Simulation summary

1. Hf2TiN3 [P21/m], C substituting for N (next to 5 Hf and 1 Ti), 1 in 12: HSEsol density of states within about 0.4 eV of the Fermi level 0.287 states/eV per atom
2. (11-20) AlCrF$_{6}$ surface [R-3, #148], 9.9 Å film: LDA largest spin moment on one atom 2.936 μB
3. SnCa$_{2}$SiO$_{6}$ [C2/m, #12]: mBEEF hole mass (harmonic mean over directions) 2.240 m_e
4. MgHg4STe4 [I-4m2], (100) surface, 6.8 Å film: r²SCAN ionization potential 5.25 eV
5. La8PtAu2 [C2/m]: r2SCAN+D3(BJ) (remark: doubtful: it includes the strain energy of another functional's geometry) formation energy -0.55 eV per atom
6. (10-10) Ga$_{4}$PtRu$_{3}$ surface [R-3m, #166], 3.7 Å film: r2SCAN+D3(BJ) (remark: doubtful: it includes the strain energy of another functional's geometry) surface energy 2.30 J/m²
7. AlPd$_{7}$Ge$_{2}$ [I4/mmm, #139]: PBEsol volume 15.3 Å³ per atom
8. Ba2LuScAu2Te6 [C2/m]: r²SCAN hole mass (harmonic mean over directions) 0.304 m_e, highest zone-centre vibration of the computed cell 197.7 cm⁻¹
9. Ca$_{2}$SrBaTe$_{8}$ [P422, #89]: MS0 volume 34.6 Å³ per atom
10. Mo$_{2}$TaTi [P4mm, #99], neutral H interstitial ($\mathrm{H_{i}}$), 32-atom cell, from the pure elements: PET-MAD-S 1.6 (machine-learned potential) formation energy -0.58 eV
11. (10-10) AgScSe$_{2}$ surface [P-3m1, #164], 10.0 Å film: LDA ionization potential 5.62 eV
12. (10-10) CoTi$_{5}$ surface [P6$_{3}$/mmc, #194], 14.1 Å film: r²SCAN mean distance to the nearest neighbour 2.472 Å, distance between the film's outermost nuclei 12.83 Å, shortest distance between two atoms 2.362 Å
13. CsAlSe2 [C2/c], (001) surface, 11.1 Å film: r²SCAN ionization potential 5.36 eV
14. (001) GaZnAg$_{3}$Mg surface [P2$_{1}$/m, #11], 8.9 Å film: HSE06 (remark: doubtful) work function 4.00 eV
15. Pt$_{7}$MnGe$_{2}$ [I4/mmm, #139]: r²SCAN formation energy -0.46 eV per atom
16. Si$_{2}$CN$_{4}$ [Pc, #7], Fe-for-Si substitution (FeSi), 1 in 8: SCAN (remark: doubtful: it includes the strain energy of another functional's geometry) substitution energy 4.98 eV
17. Sc$_{5}$PBi$_{3}$As [Imm2, #44]: PET-OMat-S (machine-learned potential) formation energy -0.91 eV per atom
18. Ta$_{2}$Hf$_{5}$C$_{7}$ [P-1, #2], neutral Ta on the Hf site (TaHf) (site 2 of 3), 28-atom cell, from the pure elements: optB88-vdW (remark: doubtful: it includes the strain energy of another functional's geometry) formation energy 0.78 eV
19. Zn$_{2}$HgMgSe$_{2}$S$_{2}$ [Cm, #8]: PBEsol formation energy -0.73 eV per atom
20. In5P4Sb [Cm], neutral In vacancy (site 5 of 5), 30-atom cell, from the pure elements: r²SCAN formation energy 4.45 eV
21. ZrMoN2 [R-3]: optB88-vdW density of states within about 0.4 eV of the Fermi level 0.328 states/eV per atom
22. (10-10) In$_{3}$AgPt$_{2}$Y$_{3}$ surface [P-62m, #189], 13.3 Å film: WC work function 3.50 eV
23. Ta4WSe10 [Cm], sheet, 1 layer: r2SCAN+D3(BJ) work function 5.40 eV
24. (010) IrV$_{5}$ surface [Cmmm, #65], 18.7 Å film: r2SCAN+SOC calculated band gap 0.00 eV
25. In$_{2}$SeS, sheet: EV93 ionization potential 5.84 eV
26. RhNi3 [I4/mmm], (100) surface, 5.3 Å film: HSE06 (remark: doubtful: the cells may be in different spin or electronic states, so their differences needn't come from the stated change) net magnetic moment 0.99 μB per atom
27. Mo$_{7}$V [R-3m, #166], neutral vanadium on the Mo site (site 2 of 3), 32-atom cell, V-rich: HSE06 (remark: doubtful: it includes the strain energy of another functional's geometry) formation energy -0.40 eV
28. ScY$_{4}$Se$_{4}$ [I4/m, #87]: HSE06 density of states within about 0.4 eV of the Fermi level 0.537 states/eV per atom
29. (010) Al$_{3}$Ir surface [Pnma, #62], 11.5 Å film: r²SCAN (remark: doubtful) work function 3.62 eV
30. CaScTaIr$_{2}$, (100) film, about 9 Å thick, with Cu for the outermost Ir: r²SCAN (remark: doubtful) work function 3.19 eV
31. (110) Zr$_{5}$C$_{2}$N$_{3}$ surface [I4/mmm, #139], 6.9 Å film: r²SCAN density of states within about 0.2 eV of the Fermi level 0.264 states/eV per atom
32. Ga$_{2}$ZnIr$_{3}$ [P4/mmm, #123]: r2SCAN+SOC density of states within about 0.2 eV of the Fermi level 0.176 states/eV per atom